Crystal  Space group  System  Theory  Result
Mg6Se5S  #12  -  r²SCAN  r2SCAN-BTE phonon thermal conductivity at 300 K, maximised over all directions 5.71 W m⁻¹ K⁻¹
zinc tin telluride (ZnSnTe2)  #160  temperature: 300  r2SCAN+rVV10  r2SCAN-BTE phonon thermal conductivity at 300 K, maximised over all directions 2.47 W m⁻¹ K⁻¹; κL (avg., isotopically pure, 300 K, r2SCAN-BTE) 2.17 W m⁻¹ K⁻¹; four-phonon scattering fraction for heat-carrying modes at 300 K from the Boltzmann transport equation with r2SCAN 13.0 %; Λ at κ_cum/κL = 0.5 (r2SCAN phonon BTE, 300 K) 21.2 nm; a-axis lattice thermal conductivity at 300 K (r2SCAN, phonon BTE) 2.47 W m⁻¹ K⁻¹; b-axis lattice thermal conductivity at 300 K from the Boltzmann transport equation with r2SCAN 2.47 W m⁻¹ K⁻¹
silver gold tin phosphide (Ag2AuSn5P6)  #8  -  r²SCAN  r2SCAN-BTE phonon thermal conductivity at 300 K, maximised over all directions 0.59 W m⁻¹ K⁻¹
Ta7O16(BO3)  #6  temperature: 300  r²SCAN  r2SCAN-BTE phonon thermal conductivity at 300 K, maximised over all directions 7.47 W m⁻¹ K⁻¹; κL (avg., isotopically pure, 300 K, r2SCAN-BTE) 3.53 W m⁻¹ K⁻¹; four-phonon scattering fraction for heat-carrying modes at 300 K from the Boltzmann transport equation with r2SCAN 13.2 %; Λ at κ_cum/κL = 0.5 (r2SCAN phonon BTE, 300 K) 10.3 nm; a-axis lattice thermal conductivity at 300 K (r2SCAN, phonon BTE) 1.75 W m⁻¹ K⁻¹; b-axis lattice thermal conductivity at 300 K from the Boltzmann transport equation with r2SCAN 7.47 W m⁻¹ K⁻¹